cubic aluminum phosphide, Al-site Ru, charge state +1, free-carrier scattering neglected, defect concentration 1 × 10²⁰ cm⁻³
functional: r2SCAN + T-matrix and Boltzmann transport
remark: this method missed its lab check on dopants that give free carriers; the defect's scattering is probably a little low
mean phonon-defect scattering rate from the force-constant change alone (1 THz): 0.0056 ns⁻¹
mean phonon-defect scattering rate from the force-constant change alone (1.5 THz): 0.034 ns⁻¹
mean phonon-defect scattering rate from the force-constant change alone (2 THz): 0.19 ns⁻¹
mean phonon-defect scattering rate from the force-constant change alone (3 THz): 3.4 ns⁻¹
mean phonon-defect scattering rate from the force-constant change alone (4 THz): 15 ns⁻¹
mean phonon-defect scattering rate from the force-constant change alone (6 THz): 27 ns⁻¹

3C-silicon carbide, C-site Ca, charge state +2, off-center Ca, free-carrier scattering neglected, defect concentration 1×10²⁰ cm⁻³
functional: PBEsol (partly with r2SCAN force constants) + T-matrix and Boltzmann transport
remark: the same calculation in r2SCAN missed its lab check on dopants that give free carriers; the defect's scattering is probably a little low; from a small supercell, whose images affect the defect strongly
mean phonon-defect scattering rate from the force-constant change alone (2 THz): 0.59 ns⁻¹
mean phonon-defect scattering rate from the force-constant change alone (3 THz): 5.2 ns⁻¹
mean phonon-defect scattering rate from the force-constant change alone (4 THz): 82 ns⁻¹
mean phonon-defect scattering rate from the force-constant change alone (6 THz): 150 ns⁻¹
mean phonon-defect scattering rate from the force-constant change alone (8 THz): 190 ns⁻¹
mean phonon-defect scattering rate from the force-constant change alone (12 THz): 160 ns⁻¹

alpha-alumina [R-3c], Al-site Sc, defect charge -1, spin moment 1 μ_B, 1×10²⁰ defects per cm³, phonon-electron scattering not included
functional: r2SCAN + T-matrix and Boltzmann transport
remark: this method missed its lab check on dopants that give free carriers; the defect's scattering is probably a little low; leaves out scattering by the defect's spin or reorientation
mean phonon-defect scattering rate from the force-constant change alone (2 THz): 0.29 ns⁻¹
mean phonon-defect scattering rate from the force-constant change alone (3 THz): 1.4 ns⁻¹
mean phonon-defect scattering rate from the force-constant change alone (4 THz): 4.4 ns⁻¹
mean phonon-defect scattering rate from the force-constant change alone (6 THz): 45 ns⁻¹
mean phonon-defect scattering rate from the force-constant change alone (8 THz): 100 ns⁻¹
mean phonon-defect scattering rate from the force-constant change alone (12 THz): 130 ns⁻¹

beta-gallium oxide, Ga-site Sr, octahedral Ga site, -1 charge state, free-carrier scattering neglected, defect concentration 1×10²⁰ cm⁻³
functional: PBEsol (partly with r2SCAN force constants) + T-matrix and Boltzmann transport
remark: the same calculation in r2SCAN missed its lab check on dopants that give free carriers; the defect's scattering is probably a little low; the longest shear waves are probably too slow
mean phonon-defect scattering rate from the force-constant change alone (1 THz): 0.93 ns⁻¹

diamond-cubic Ge [Fd-3m], I on Ge's site, charge +1, no free-carrier scattering, 1e20 defects/cm³
functional: PBEsol (partly with r2SCAN force constants) + T-matrix and Boltzmann transport
remark: the same calculation in r2SCAN missed its lab check on dopants that give free carriers; rough, as its electronic state depends on the k-points; the host's gap nearly or wholly closes in this functional; the force constants are rough
mean phonon-defect scattering rate from the force-constant change alone (0.5 THz): 0.29 ns⁻¹
mean phonon-defect scattering rate from the force-constant change alone (1 THz): 7.1 ns⁻¹
mean phonon-defect scattering rate from the force-constant change alone (1.5 THz): 130 ns⁻¹
mean phonon-defect scattering rate from the force-constant change alone (2 THz): 110 ns⁻¹
mean phonon-defect scattering rate from the force-constant change alone (3 THz): 77 ns⁻¹
mean phonon-defect scattering rate from the force-constant change alone (4 THz): 120 ns⁻¹

wurtzite zinc oxide [P6_3mc], Na at an interstitial site, charge state +1, free-carrier scattering neglected, defect concentration 1 × 10²⁰ cm⁻³
functional: PBEsol (partly with r2SCAN force constants) + T-matrix and Boltzmann transport
remark: the same calculation in r2SCAN missed its lab check on dopants that give free carriers; the defect's scattering is probably a little low
mean phonon-defect scattering rate from the force-constant change alone (1.5 THz): 2.7 ns⁻¹
mean phonon-defect scattering rate from the force-constant change alone (2 THz): 13 ns⁻¹
mean phonon-defect scattering rate from the force-constant change alone (3 THz): 61 ns⁻¹
mean phonon-defect scattering rate from the force-constant change alone (4 THz): 84 ns⁻¹

rutile tin dioxide [P4_2/mnm], Sn-site Cu, 1 × 10^20 defects per cm^3, each with charge -1 and 2 unpaired electrons, no phonon scattering by free carriers
functional: HSE06 (partly with r2SCAN force constants) + T-matrix and Boltzmann transport
remark: the same calculation in r2SCAN missed its lab check on dopants that give free carriers; the defect's scattering is probably a little low; leaves out scattering by the defect's spin or reorientation
mean phonon-defect scattering rate from the force-constant change alone (1.5 THz): 0.29 ns⁻¹
mean phonon-defect scattering rate from the force-constant change alone (2 THz): 0.98 ns⁻¹
mean phonon-defect scattering rate from the force-constant change alone (3 THz): 10 ns⁻¹
mean phonon-defect scattering rate from the force-constant change alone (4 THz): 42 ns⁻¹
mean phonon-defect scattering rate from the force-constant change alone (6 THz): 38 ns⁻¹
mean phonon-defect scattering rate from the force-constant change alone (8 THz): 58 ns⁻¹

zinc-blende ZnSe, Se-site As, charge state -1, free-carrier scattering neglected, defect concentration 1 × 10²⁰ cm⁻³
functional: PBEsol (partly with r2SCAN force constants) + T-matrix and Boltzmann transport
remark: the same calculation in r2SCAN missed its lab check on dopants that give free carriers; the defect's scattering is probably a little low; the change in the bonds probably reaches beyond the atoms calculated
mean phonon-defect scattering rate from the force-constant change alone (0.5 THz): 0.0018 ns⁻¹
mean phonon-defect scattering rate from the force-constant change alone (1 THz): 0.080 ns⁻¹
mean phonon-defect scattering rate from the force-constant change alone (1.5 THz): 2.8 ns⁻¹
mean phonon-defect scattering rate from the force-constant change alone (2 THz): 20 ns⁻¹
mean phonon-defect scattering rate from the force-constant change alone (3 THz): 11 ns⁻¹

cubic gallium arsenide, Ta at an interstitial site, 1 × 10^20 defects per cm^3, each with charge +2 and 3 unpaired electrons, no phonon scattering by free carriers
functional: PBEsol (partly with r2SCAN force constants) + T-matrix and Boltzmann transport
remark: the same calculation in r2SCAN missed its lab check on dopants that give free carriers; the defect's scattering is probably a little low; leaves out scattering by the defect's spin or reorientation
mean phonon-defect scattering rate from the force-constant change alone (0.5 THz): 0.021 ns⁻¹
mean phonon-defect scattering rate from the force-constant change alone (1 THz): 0.45 ns⁻¹
mean phonon-defect scattering rate from the force-constant change alone (1.5 THz): 12 ns⁻¹
mean phonon-defect scattering rate from the force-constant change alone (2 THz): 77 ns⁻¹
mean phonon-defect scattering rate from the force-constant change alone (3 THz): 88 ns⁻¹
mean phonon-defect scattering rate from the force-constant change alone (4 THz): 190 ns⁻¹

β-silicon nitride, Si-site Rh, charge state +1, free-carrier scattering neglected, defect concentration 1 × 10²⁰ cm⁻³
functional: r2SCAN + T-matrix and Boltzmann transport
remark: this method missed its lab check on dopants that give free carriers; the defect's scattering is probably a little low; this method makes the pure crystal's conductivity far too high
mean phonon-defect scattering rate from the force-constant change alone (2 THz): 1.5 ns⁻¹
mean phonon-defect scattering rate from the force-constant change alone (3 THz): 19 ns⁻¹
mean phonon-defect scattering rate from the force-constant change alone (4 THz): 52 ns⁻¹
mean phonon-defect scattering rate from the force-constant change alone (6 THz): 180 ns⁻¹
mean phonon-defect scattering rate from the force-constant change alone (8 THz): 160 ns⁻¹
mean phonon-defect scattering rate from the force-constant change alone (12 THz): 120 ns⁻¹

rhombohedral indium gallium zinc oxide [R3m], Zn-site Ce, ordered model, q = +2, n_def = 1×10²⁰ cm⁻³, without phonon-carrier scattering
functional: PBEsol (partly with r2SCAN force constants) + T-matrix and Boltzmann transport
remark: the same calculation in r2SCAN missed its lab check on dopants that give free carriers; the defect's scattering is probably a little low; the real, disordered material conducts heat much less well
mean phonon-defect scattering rate from the force-constant change alone (0.5 THz): 0.25 ns⁻¹
mean phonon-defect scattering rate from the force-constant change alone (1 THz): 4.8 ns⁻¹
mean phonon-defect scattering rate from the force-constant change alone (1.5 THz): 46 ns⁻¹
mean phonon-defect scattering rate from the force-constant change alone (2 THz): 120 ns⁻¹
mean phonon-defect scattering rate from the force-constant change alone (3 THz): 76 ns⁻¹
mean phonon-defect scattering rate from the force-constant change alone (4 THz): 42 ns⁻¹

zinc-blende indium arsenide [F-43m], Zn at an interstitial site, charge state +2, free-carrier scattering neglected, defect concentration 1 × 10²⁰ cm⁻³
functional: PBEsol (partly with r2SCAN force constants) + T-matrix and Boltzmann transport
remark: the same calculation in r2SCAN missed its lab check on dopants that give free carriers; the defect's scattering is probably a little low; the host's gap nearly or wholly closes in this functional
mean phonon-defect scattering rate from the force-constant change alone (0.5 THz): 0.035 ns⁻¹
mean phonon-defect scattering rate from the force-constant change alone (1 THz): 6.6 ns⁻¹
mean phonon-defect scattering rate from the force-constant change alone (1.5 THz): 61 ns⁻¹
mean phonon-defect scattering rate from the force-constant change alone (2 THz): 44 ns⁻¹